Calculated properties

| Compound | Symmetry | Functional | Formation energy [eV per atom] |
|---|---|---|---|
| sodium cadmium zinc fluoride NaCdZnF6 | P4_2nm | r2SCAN | -2.34 |